Calculated properties

* CdI2-type hafnium disulfide: PET-OMAD-S+D3(BJ) (machine-learned potential) mean atomic volume 20.3 Å3/atom
* TaZrTi2Ge4Si4 [No. 21]: PET-OMAD-S (machine-learned potential) mean atomic volume 15.4 Å3/atom